| compound | case | functional | remark | result |
|---|---|---|---|---|
| reaction HI* + O* → OH* + I* on Si-terminated hexagonal MoSi2(10-11) | - | RPBE//rev-vdW-DF2 | not checked against measurements; the surface itself rearranges | reaction energy (each species adsorbed separately) -1.08 eV |
| bare Si(100), with buckled dimers (p(2×2)) | Cl atom (bonded to Si; one of 2 alike) of intact adsorbed SiCl2, coverage 0.85 per nm² | r²SCAN+rVV10 | at best metastable, as a reacted form is lower | bond length Cl-Si 2.05 Å; height above the adsorbate-free surface's top heavy atom 2.8 Å |